DFT results

V₅Zr (space group P2/m) | PBEsol+DMFT | calculated Eg 0.00 eV